Computed values

DFT-HSE06 gives Fe_Cu in TaNb₄Cu₄Si₄ (space group I4/m) (substituted fraction x = 1/8) a substitution energy of 0.42 eV. r2SCAN+D3(BJ) predicts that Ba_Rb in CsRbOsO₄ (space group I-4) (substituted fraction x = 1/4) has a substitution energy of -1.69 eV. DFT (LDA) gives Al_Ga (site 2 of 2) in In₂GeGa₂Te₅ (space group Cm) (substituted fraction x = 1/6) (remark: doubtful: it includes the strain energy of another functional's geometry) a substitution energy of -0.27 eV. DFT-r2SCAN gives Na_Sr in SrPt₄Ga₂Al (space group R-3m) (substituted fraction x = 1/4) a substitution energy of 1.91 eV.